Compound; Case; Theory; Remark; Energy per atom to break the cluster up completely into isolated adatoms on the surface [eV]; Adatom detachment energy (one atom, final state an isolated adatom) [eV]; Energy per atom above the bulk-metal reference [eV]; Mean adsorption energy per atom relative to free atoms (positive = exothermic) [eV]
Ti_2 cluster on the bare (0001) surface of θ-TaN with Ta as the outermost layer; most favorable adsorption geometry found, cluster unreacted with the surface; RPBE; the same calculation in r2SCAN+rVV10 missed its lab check; -0.07; -0.15; 0.03; 4.79